monolayer SiH stacked on monolayer MoS<sub>2</sub> | r2SCAN+rVV10 with HSE06 band edges | electron barrier from the lower sheet into the upper 1.536 eV
monolayer HfS<sub>2</sub> stacked on monolayer Mo<sub>0.75</sub>W<sub>0.25</sub>Se<sub>2</sub> | r2SCAN+rVV10 with HSE06 band edges | electron barrier from the lower sheet into the upper -1.078 eV
HfNI on MoSe2 | r2SCAN+rVV10 with HSE06 band edges | electron barrier from the lower sheet into the upper -0.049 eV
HfSe3 on HfSe2 | r2SCAN+rVV10 with HSE06 band edges | electron barrier from the lower sheet into the upper 0.115 eV